Within GFN1-xTB (tight binding), AsGa2P (space group P3m1) is found to have an elastic modulus C44 of 27.77 GPa, a polycrystalline Poisson's ratio ν (Hill average) of 0.275, an estimated Vickers hardness (empirical correlation) of 5.052 GPa, a polycrystalline P-wave velocity of 4.953 km/s, a vt (polycrystal) of 2.759 km/s and a Debye temperature from elastic wave velocities of 320.8 K.
Within GFN1-xTB (tight binding), RhCo3Si4 (space group R3) is found to have an elastic modulus C44 of 71.42 GPa, a polycrystalline Poisson's ratio ν (Hill average) of 0.336, a polycrystalline P-wave velocity of 6.300 km/s, a vt (polycrystal) of 3.130 km/s and a Debye temperature from elastic wave velocities of 454.2 K.
Within DFT (LDA), Bi3Sb5 (space group R3m) is found to have an elastic modulus C44 of 25.51 GPa, a polycrystalline Poisson's ratio ν (Hill average) of 0.283, a polycrystalline P-wave velocity of 3.074 km/s, a vt (polycrystal) of 1.692 km/s and a Debye temperature from elastic wave velocities of 178.1 K.
AuPt3 (space group Pm-3m) was studied in AM05, where its elastic modulus C44 equals 87.37 GPa, its polycrystalline Poisson's ratio ν (Hill average) equals 0.380, its polycrystalline P-wave velocity equals 4.018 km/s, its vt (polycrystal) equals 1.766 km/s and its Debye temperature from elastic wave velocities equals 238.9 K.
Within PET-OMAD-S+D3(BJ) (machine-learned potential), CdHgSSe (space group P3m1) is found to have an elastic modulus C44 of 9.22 GPa, a polycrystalline Poisson's ratio ν (Hill average) of 0.409, a polycrystalline P-wave velocity of 3.337 km/s, a vt (polycrystal) of 1.310 km/s and a Debye temperature from elastic wave velocities of 149.5 K.
Within PET-OMat-S (machine-learned potential), Hf2RuNiSi2 (space group R-3m) is found to have an elastic modulus C44 of 63.57 GPa, a polycrystalline Poisson's ratio ν (Hill average) of 0.353, a polycrystalline P-wave velocity of 4.619 km/s, a vt (polycrystal) of 2.201 km/s and a Debye temperature from elastic wave velocities of 284.4 K.
Al3N8V3 (space group P-6) was studied in DFT (LDA), where its elastic modulus C44 equals 43.02 GPa, its polycrystalline Poisson's ratio ν (Hill average) equals 0.385, its polycrystalline P-wave velocity equals 8.315 km/s, its vt (polycrystal) equals 3.590 km/s and its Debye temperature from elastic wave velocities equals 525.0 K.
Hg2SSe (space group R-3m) was studied in PET-OMat-S (machine-learned potential), where its elastic modulus C44 equals 21.60 GPa, its polycrystalline Poisson's ratio ν (Hill average) equals 0.344, its polycrystalline P-wave velocity equals 3.072 km/s, its vt (polycrystal) equals 1.500 km/s and its Debye temperature from elastic wave velocities equals 176.2 K.
Within PET-OMat-S (machine-learned potential), Nb3Mn3Al2 (space group R3m) is found to have an elastic modulus C44 of 58.20 GPa, a polycrystalline Poisson's ratio ν (Hill average) of 0.312, a polycrystalline P-wave velocity of 5.474 km/s, a vt (polycrystal) of 2.861 km/s and a Debye temperature from elastic wave velocities of 388.0 K.
Li6O2ClBr (space group P4/mmm) was studied in MACE-MPA-0 (machine-learned potential), where its elastic modulus C44 equals 46.33 GPa, its polycrystalline Poisson's ratio ν (Hill average) equals 0.218, its polycrystalline P-wave velocity equals 6.609 km/s, its vt (polycrystal) equals 3.968 km/s and its Debye temperature from elastic wave velocities equals 564.4 K.
BiLi2NbO6 (space group R3) was studied in MACE-MPA-0 (machine-learned potential), where its elastic modulus C44 equals 17.85 GPa, its polycrystalline Poisson's ratio ν (Hill average) equals 0.328, its polycrystalline P-wave velocity equals 4.553 km/s, its vt (polycrystal) equals 2.305 km/s and its Debye temperature from elastic wave velocities equals 332.0 K.
Within PET-MAD-S 1.6 (machine-learned potential), Al3As2Sb (space group P3m1) is found to have an elastic modulus C44 of 31.49 GPa, a polycrystalline Poisson's ratio ν (Hill average) of 0.262, an estimated Vickers hardness (empirical correlation) of 5.214 GPa, a polycrystalline P-wave velocity of 5.238 km/s, a vt (polycrystal) of 2.977 km/s and a Debye temperature from elastic wave velocities of 336.8 K.